Computed values

monoclinic WO2 [P21/c] was studied in r2SCAN+U, where its density equals 10.46 g/cm³. As measured, WO2 (P21/c) has a density of 11.05 g/cm³. O6 P4 Se1 [P2$_1$/c] was studied in r2SCAN+rVV10, where its formation energy equals -1.52 eV per atom. the cesium silver sulfide CsAg$_3$S$_2$ [P$\bar{3}$m1] (temperature: 900, bands: hse06, carriers: holes, doping: 19) was studied in phonons at Γ and the response to a field (r2SCAN), where its static permittivity, as AMSET was given it equals 6.5 and its polar phonon's effective energy equals 10 meV. Within DFT (r2SCAN), Ag1 Ba2 Ge2 O12 Sc2 V1 [I4$_1$/acd] is found to have a volume of 13.9 Å³ per atom.